Simulation summary

We ran PBE0-D3(BJ) on gaseous BMe2Ph and found that its dipole moment is 0.45 D, its HOMO energy is -7.34 eV, its calculated HOMO-LUMO gap is 5.94 eV, its zero-point energy is 442.0 kJ/mol, its standard entropy at 298 K is 392 J/(mol K) and its harmonic wavenumber of the strongest infrared band is 1321 cm-1.

We ran PBE0-D3(BJ) on gaseous [Lu(OtBu)3]2 and found that its dipole moment is 0.48 D, its HOMO energy is -6.94 eV, its calculated HOMO-LUMO gap is 6.38 eV, its zero-point energy is 1971.5 kJ/mol, its standard entropy at 298 K is 1134 J/(mol K) and its harmonic wavenumber of the strongest infrared band is 1243 cm-1.

When an isolated pair of neutral Be and Y atoms (lowest electronic state found, positive if the Y end is positive) is calculated with scalar-relativistic r2SCAN, the dipole moment (2.4 Å apart) is 2.45 D.

We ran scalar-relativistic r2SCAN on an isolated pair of neutral Ti and Hf atoms (lowest electronic state found, positive if the Hf end is positive) and found that its dipole moment (0.7 Å apart) is 0.08 D, its dipole moment (0.8 Å apart) is -0.70 D, its dipole moment (0.9 Å apart) is -0.44 D, its dipole moment (1 Å apart) is -0.14 D, its dipole moment (1.1 Å apart) is -0.04 D and its dipole moment (1.2 Å apart) is -0.33 D.

We ran ωB97M-V without VV10//ωB97X-D3(BJ) on gaseous PtO(OH) (name: hydroxooxoplatinum) and found that its dipole moment is 2.09 D.

When gaseous ZnMe(OSiMe3) is calculated with PBE0-D3(BJ), the dipole moment is 1.54 D, the HOMO energy is -7.54 eV, the calculated HOMO-LUMO gap is 6.95 eV, the zero-point energy is 395.3 kJ/mol, the standard entropy at 298 K is 477 J/(mol K) and the harmonic wavenumber of the strongest infrared band is 1026 cm-1.

When gaseous PHMe2 is calculated with PBE0-D3(BJ), the dipole moment is 1.34 D, the HOMO energy is -6.68 eV, the calculated HOMO-LUMO gap is 6.46 eV, the zero-point energy is 220.0 kJ/mol, the standard entropy at 298 K is 293 J/(mol K) and the harmonic wavenumber of the strongest infrared band is 2375 cm-1.

We ran scalar-relativistic r2SCAN on a free pair of neutral cadmium and rhenium atoms (lowest electronic state located, positive if the negative end points away from Re) and found that its dipole moment (2.6 Å apart) is -1.05 D and its dipole moment (2.8 Å apart) is -0.96 D.

We ran scalar-relativistic r2SCAN on a free pair of neutral sodium and tantalum atoms (lowest electronic state located, positive if the negative end points away from Ta) and found that its dipole moment (2 Å apart) is -2.90 D, its dipole moment (2.2 Å apart) is -3.52 D, its dipole moment (2.4 Å apart) is -3.68 D and its dipole moment (2.6 Å apart) is -3.90 D.

We ran ωB97M-V without VV10//ωB97X-D3(BJ) on gaseous GaMe2(OCH2CF3) (name: dimethyl(2,2,2-trifluoroethoxo)gallium) and found that its dipole moment is 2.90 D.

When gaseous [Ga(OH)]2 is calculated with PBE0-D3(BJ), the dipole moment is 0.01 D, the HOMO energy is -5.84 eV, the calculated HOMO-LUMO gap is 5.07 eV, the zero-point energy is 70.4 kJ/mol, the standard entropy at 298 K is 331 J/(mol K) and the harmonic wavenumber of the strongest infrared band is 392 cm-1.

We ran ωB97X-D3(BJ) on gaseous MoH(OSi(OH)(OSiH3)2)(CO)5 and found that its dipole moment is 1.83 D.

We ran scalar-relativistic r2SCAN on an isolated pair of neutral C and Hg atoms (lowest electronic state found, positive if the Hg end is positive) and found that its dipole moment (0.5 Å apart) is -1.46 D, its dipole moment (0.6 Å apart) is -3.24 D, its dipole moment (0.7 Å apart) is -2.22 D, its dipole moment (0.8 Å apart) is -1.68 D, its dipole moment (0.9 Å apart) is -1.13 D and its dipole moment (1 Å apart) is -0.49 D.

When gaseous VI3 is calculated with PBE0-D3(BJ), the dipole moment is 0.62 D, the HOMO energy is -7.27 eV, the calculated HOMO-LUMO gap is 3.26 eV, the zero-point energy is 5.8 kJ/mol, the standard entropy at 298 K is 391 J/(mol K) and the harmonic wavenumber of the strongest infrared band is 310 cm-1.

When gaseous MnO3 (name: manganese trioxide) is calculated with ωB97M-V without VV10//ωB97X-D3(BJ), the dipole moment is 0.00 D.

When a free pair of neutral ruthenium and rhenium atoms (lowest electronic state located, positive if the negative end points away from Re) is calculated with scalar-relativistic r2SCAN, the dipole moment (0.35 Å apart) is 2.59 D, the dipole moment (0.4 Å apart) is 0.30 D, the dipole moment (0.45 Å apart) is 0.45 D, the dipole moment (0.5 Å apart) is 0.02 D, the dipole moment (0.6 Å apart) is -2.78 D and the dipole moment (0.7 Å apart) is 0.39 D.

We ran scalar-relativistic r2SCAN on a free pair of neutral calcium and hafnium atoms (lowest electronic state located, positive if the negative end points away from Hf) and found that its dipole moment (2.2 Å apart) is -4.54 D, its dipole moment (2.4 Å apart) is -2.54 D, its dipole moment (2.6 Å apart) is -1.63 D and its dipole moment (2.8 Å apart) is -1.30 D.

When gaseous TiPhCl3 is calculated with PBE0-D3(BJ), the dipole moment is 3.03 D, the HOMO energy is -7.88 eV, the calculated HOMO-LUMO gap is 4.73 eV, the zero-point energy is 248.1 kJ/mol, the standard entropy at 298 K is 451 J/(mol K) and the harmonic wavenumber of the strongest infrared band is 506 cm-1.

When gaseous [Lu(NH2)3]2 is calculated with PBE0-D3(BJ), the dipole moment is 0.03 D, the HOMO energy is -6.18 eV, the calculated HOMO-LUMO gap is 5.26 eV, the zero-point energy is 396.8 kJ/mol, the standard entropy at 298 K is 507 J/(mol K) and the harmonic wavenumber of the strongest infrared band is 656 cm-1.

We ran ωB97M-V without VV10//ωB97X-D3(BJ) on gaseous HfF4(py) (name: tetrafluoro(pyridine)hafnium) and found that its dipole moment is 7.82 D.

We ran PBE0-D3(BJ) on gaseous SbH3 and found that its dipole moment is 0.26 D, its HOMO energy is -7.52 eV, its calculated HOMO-LUMO gap is 7.17 eV, its zero-point energy is 50.2 kJ/mol, its standard entropy at 298 K is 233 J/(mol K) and its harmonic wavenumber of the strongest infrared band is 1971 cm-1.

We ran ωB97M-V without VV10//ωB97X-D3(BJ) on gaseous TaF5(NHMe2) (name: (dimethylamine)pentafluorotantalum) and found that its dipole moment is 5.40 D.

We ran scalar-relativistic r2SCAN on a free pair of neutral iodine and iridium atoms (lowest electronic state located, positive if the negative end points away from Ir) and found that its dipole moment (1.5 Å apart) is 0.02 D, its dipole moment (1.6 Å apart) is 0.13 D, its dipole moment (1.8 Å apart) is 0.16 D, its dipole moment (2 Å apart) is 0.27 D and its dipole moment (2.2 Å apart) is 1.32 D.

We ran scalar-relativistic r2SCAN on an isolated pair of neutral Zn and Ta atoms (lowest electronic state found, positive if the Ta end is positive) and found that its dipole moment (2.4 Å apart) is 1.30 D and its dipole moment (2.6 Å apart) is 1.22 D.

When gaseous Pt(MeCp)Me (name: methyl(methylcyclopentadienyl)platinum) is calculated with ωB97M-V without VV10//ωB97X-D3(BJ) (remark: a ground state's spin is unsure), the dipole moment is 1.47 D.

We ran ωB97M-V without VV10//ωB97X-D3(BJ) on gaseous CuCp2 (name: bis(cyclopentadienyl)copper) and found that its dipole moment is 0.00 D.

We ran PBE0-D3(BJ) on gaseous W(vtms)(CO)5 (vtms: vinyltrimethylsilane) and found that its dipole moment is 3.33 D, its HOMO energy is -6.52 eV, its calculated HOMO-LUMO gap is 4.84 eV, its zero-point energy is 519.2 kJ/mol, its standard entropy at 298 K is 648 J/(mol K) and its harmonic wavenumber of the strongest infrared band is 2072 cm-1.

When a free pair of neutral helium and gallium atoms (lowest electronic state located, positive if the negative end points away from Ga) is calculated with scalar-relativistic r2SCAN, the dipole moment (0.07 Å apart) is -0.08 D, the dipole moment (0.1 Å apart) is -0.01 D, the dipole moment (0.125 Å apart) is 0.06 D, the dipole moment (0.15 Å apart) is 0.12 D, the dipole moment (0.2 Å apart) is 0.15 D and the dipole moment (0.25 Å apart) is 0.12 D.

We ran ωB97M-V without VV10//ωB97X-D3(BJ) on gaseous SbMe3 (name: trimethylantimony) and found that its dipole moment is 0.58 D.

When gaseous Ga(hmds)3 (hmds: bis(trimethylsilyl)amido) is calculated with PBE0-D3(BJ), the dipole moment is 0.00 D, the HOMO energy is -6.87 eV, the calculated HOMO-LUMO gap is 6.50 eV, the zero-point energy is 1811.2 kJ/mol, the standard entropy at 298 K is 1096 J/(mol K) and the harmonic wavenumber of the strongest infrared band is 894 cm-1.

When gaseous POBr2 (name: dibromooxophosphorus) is calculated with ωB97M-V without VV10//ωB97X-D3(BJ), the dipole moment is 2.12 D.

We ran scalar-relativistic r2SCAN on a free pair of neutral yttrium and platinum atoms (lowest electronic state located, positive if the negative end points away from Pt) and found that its dipole moment (0.35 Å apart) is -1.74 D, its dipole moment (0.4 Å apart) is -4.78 D, its dipole moment (0.45 Å apart) is -1.94 D, its dipole moment (0.5 Å apart) is -0.62 D, its dipole moment (0.6 Å apart) is -4.10 D and its dipole moment (0.7 Å apart) is -5.29 D.